Crystal  Case  Method  Remark  Result
Mo((CH3)3CN)2(N(CH3)2)2 adsorbed on Mo(321) precovered with 1.8 (CH3)3CN per nm²  1.67 nm² cell  r²SCAN+rVV10//rev-vdW-DF2  the same calculation in rev-vdW-DF2 missed its lab check on clean surfaces; it may split as it lands  E_ads (negative if bound) -4.21 eV
SiMe4 adsorbed on bare monoclinic HfO2(001)  coverage 0.95 per nm², intact  rev-vdW-DF2//r²SCAN+rVV10  not checked against measurements; the surface is metastable, as it has a lower form  adsorption energy E_ads (negative = exothermic) -0.48 eV
InMe3 adsorbed on hydroxylated tetragonal SrTiO3(001), SrO-ended, with 3.3 OH that bridge two Sr and 3.3 lattice OH per nm²  undissociated, 0.83 molecules/nm²  RPBE-D3//r²SCAN+rVV10  not checked against measurements; the real surface's reconstruction is left out; the surface is metastable, as it has a lower form; a bond of the surface opens  adsorption energy E_ads (negative = exothermic) -1.31 eV
Si3H8 adsorbed on Co/Si-terminated CoSi(100) precovered with 0.6 iPr-dad per nm²  1.56 nm² cell, iPr-dad: 1,4-diisopropyl-1,4-diazabutadiene  optB88-vdW//rev-vdW-DF2  the same calculation in rev-vdW-DF2 missed its lab check on clean surfaces; an adsorbate has partly split; an adsorbed state may be short-lived; it may split as it lands  E_ads (negative if bound) -3.23 eV
CH₄ adsorbed on the clean adatom–rest-atom reconstructed Ge(111)-(2×2) surface  undissociated, 0.60 molecules/nm²  r²SCAN+rVV10  this method missed its lab check  adsorption energy E_ads (negative = exothermic) -0.18 eV
atomic I adsorbed on Si-terminated Mo3Si(110) precovered with 5.9 I per nm²  1.35 nm² cell  optB88-vdW//rev-vdW-DF2  the same calculation in rev-vdW-DF2 missed its lab check on clean surfaces  E_ads (negative if bound) -1.27 eV; adsorption energy penalty vs. the clean surface (positive = weaker binding) 1.28 eV
atomic I adsorbed on Al/Ni-terminated NiAl(110) precovered with 7.5 I per nm²  0.94 nm² cell  r²SCAN+rVV10//rev-vdW-DF2  the same calculation in rev-vdW-DF2 missed its lab check on clean surfaces; the layer rearranges into a higher form than its reference, and a lower one may exist  E_ads (negative if bound) -1.54 eV; adsorption energy penalty vs. the clean surface (positive = weaker binding) 1.36 eV
HCOOH on O-precovered Ru(101̄5) (8.9 O/nm²)  1.35 nm² surface supercell  r²SCAN+rVV10//rev-vdW-DF2  the same calculation in rev-vdW-DF2 missed its lab check on clean surfaces; the search may have missed a lower arrangement of the layer  E_ads (negative if bound) -1.18 eV
MeOH adsorbed on hydroxylated monoclinic ZrO2(001), with 7.5 bridging OH per nm²  undissociated, 0.93 molecules/nm²  RPBE-D3//r²SCAN+rVV10  not checked against measurements  adsorption energy E_ads (negative = exothermic) -0.81 eV
MoO₂Cl₂ on GaAs(100) (2×2) with As dimers each bearing a single H  undissociated, 0.78 molecules/nm²  HSE06-D3//r²SCAN+rVV10  not checked against measurements  adsorption energy E_ads (negative = exothermic) -1.13 eV
AlH(CH3)2 adsorbed on Al-terminated γ-TiAl(110) precovered with 17.5 Al per nm²  1.37 nm² surface supercell  RPBE//rev-vdW-DF2  the same calculation in rev-vdW-DF2 missed its lab check on clean surfaces; an adsorbed state may be short-lived  E_ads (negative if bound) -0.85 eV; adsorption energy penalty vs. the clean surface (positive = weaker binding) 0.00 eV
atomic Cl adsorbed on Al/Rh-terminated RhAl(110) precovered with 6.9 Cl per nm²  1.01 nm² cell  rev-vdW-DF2  this method missed its lab check on clean surfaces  E_ads (negative if bound) -3.16 eV; adsorption energy penalty vs. the clean surface (positive = weaker binding) 0.39 eV
NO on α-cristobalite SiO₂ (101) with 4.9 F per square nanometre  undissociated, 0.61 molecules/nm²  ωB97M-V//r²SCAN+rVV10  not checked against measurements  adsorption energy E_ads (negative = exothermic) -0.17 eV
CH3 adsorbed on Ni-terminated δ-Ni2Si(100) (axes b < a < c) precovered with 2.9 CH2CHCH2 per nm²  1.05 nm² cell  rev-vdW-DF2  this method missed its lab check on clean surfaces  E_ads (negative if bound) -2.02 eV; adsorption energy penalty vs. the clean surface (positive = weaker binding) 0.16 eV
adsorbed AlH(CH₃)Cl on Al-terminated Ni₂Al₃(101̄1)  -  rev-vdW-DF2  this method missed its lab check  E_ads (negative if bound) -2.30 eV; energy of formation from Al(s), CH₄(g), HCl(g) and H₂(g) -2.32 eV
CO adsorbed on a hydroxylated MgO(111) surface with a bridging OH density of 13.1 nm⁻²  undissociated, 1.09 molecules/nm²  RPBE-D3//r²SCAN+rVV10  not checked against measurements  adsorption energy E_ads (negative = exothermic) -0.17 eV
Hf(NEtMe)4 adsorbed on Si(111), with one Cl on each top Si atom  undissociated, 0.65 molecules/nm²  HSE06-D3//r²SCAN+rVV10  not checked against measurements; the gap nearly closes, so it's sensitive to the cell and method  adsorption energy E_ads (negative = exothermic) -0.74 eV
HBr over fluorinated c-Y₂O₃(111) (bixbyite, 9.3 F per nm²)  undissociated, 0.52 molecules/nm²  ωB97M-V//r²SCAN+rVV10  not checked against measurements; partly dissociated, with a bond stretched by over 18%; one of several forms of this termination; at best metastable, as a reacted form is lower in r2SCAN+rVV10; a bond of the surface opens  adsorption energy E_ads (negative = exothermic) -0.41 eV
IrO₃(ads) on Ir(100)  -  RPBE//rev-vdW-DF2  the same calculation in rev-vdW-DF2 missed its lab check; some starts fell apart, so it may be short-lived  E_ads (negative if bound) -2.46 eV; formation energy with Ir(s), H₂O(g) and H₂(g) as reference states 3.52 eV
ClF3 adsorbed on fluorinated rutile SnO2(110), with 4.7 terminal F and 4.7 bridging F per nm²  coverage 0.78 per nm², intact  HSE06-D3//r²SCAN+rVV10  not checked against measurements; depends on the slab's thickness  adsorption energy E_ads (negative = exothermic) -0.30 eV
CH4 adsorbed on bare α-Al2O3(1-102)  coverage 0.82 per nm², intact  ωB97M-V//r²SCAN+rVV10  -  adsorption energy E_ads (negative = exothermic) -0.33 eV
NbI₅* on NbSi₂(101̄2) (Si-terminated) with 9.8 H per nm² pre-adsorbed  1.53 nm² surface supercell  rev-vdW-DF2  this method missed its lab check on clean surfaces; the surface itself rearranges; the layer rearranges into a higher form than its reference, and a lower one may exist  E_ads (negative if bound) -2.38 eV
H2 adsorbed on Al-terminated Al3Ta(110) precovered with 15.8 Ta per nm²  1.4 nm² cell  optB88-vdW//rev-vdW-DF2  the same calculation in rev-vdW-DF2 missed its lab check on clean surfaces; an adsorbed state may be short-lived; it may split as it lands  E_ads (negative if bound) -0.38 eV
P(CH₃)₃* on Al/Cu-terminated θ-CuAl₂(101)  -  r²SCAN+rVV10//rev-vdW-DF2  the same calculation in rev-vdW-DF2 missed its lab check  E_ads (negative if bound) -1.46 eV; energy of formation from CH₄(g), PH₃(g) and H₂(g) 0.04 eV